DFT results

Calculations on a Cl-on-P substitution (4-fold site) in Sr2Pd4P3 (I-4m2) (1 in 15) with HSE12 yield a DOS within ~0.4 eV of EF of 0.226 states/eV per atom.
Calculations on the (001) Pt2Pd2Ni5 surface (C2/m) (11.0 Å film) with optPBE-vdW yield a DOS within ~0.2 eV of EF of 1.542 states/eV per atom, a spin polarization around the Fermi energy of -66.61 % and a maximum local spin moment of 0.777 μ_B.
With DFT-r2SCAN, we obtain for the (100) Hg3STe2 surface (Cmc2_1) (20.0 Å film) an ionization potential of 5.2 eV.
Calculations on the (11-20) RbTlS surface (P3m1) (4.3 Å film) with HISS yield an electron affinity χ of 1.5 eV.
Calculations on a neutral vacant Ni site (next to 6 Fe, 4 Ni and 2 Si) in Fe5Ni6Si (C2/m) (24-atom cell, from the pure elements) with DFT-HSE06 (remark: doubtful: it includes the strain energy of another functional's geometry) yield an E_form of 1.6 eV.
Calculations on LaYGe3 (Cmcm) with DFT-HSE06 yield a theoretical E_gap of 0.0 eV.
With r2SCAN+SOC, we obtain for a neutral Pd antisite on the Ge site in HfPdGe (P6_3mc) (36-atom cell) a DOS within ~0.4 eV of EF of 0.311 states/eV per atom.
With rigid-ion Morse (force field), we obtain for SrCaZn2O4 (Pmn2_1) a polycrystalline shear wave velocity of 2.995 km s⁻¹ and a Debye temperature from elastic constants of 422.5 K.
Calculations on D03 Fe3Ga with PBEsol+DMFT yield a maximum dynamically screened moment of a d shell in the paramagnetic state of 2.353 μ_B and a largest instantaneous d-shell magnetic moment of 2.631 μ_B.
With DFT (LDA), we obtain for a sheet of MoTlOI4 (C2) (2 layers) (remark: not the ground state) a work function φ of 5.4 eV.
With DFT (LDA), we obtain for a Cu-on-Mg substitution in MgTi3C (Pm-3m) (1 in 7) (remark: doubtful: it includes the strain energy of another functional's geometry) an energy of substitution of 0.0 eV.
Calculations on a C-on-S substitution in 2H-tantalum disulfide (1 in 16) with r2SCAN+D3(BJ) yield a DOS within ~0.4 eV of EF of 0.445 states/eV per atom.